Computed values

## hcp Sr (10-10), 10.8 Å thin film
r2SCAN+D4 results
remark: doubtful: it includes the strain energy of another functional's geometry
γ_surf: 0.40 J/m2

## zinc-blende GaP (110), 5.8 Å thin film
GGA-PBEsol results
remark: doubtful: it includes the strain energy of another functional's geometry
γ_surf: 0.93 J/m2
observed: surface energy = 1.9 J/m² (zinc-blende, (110) face)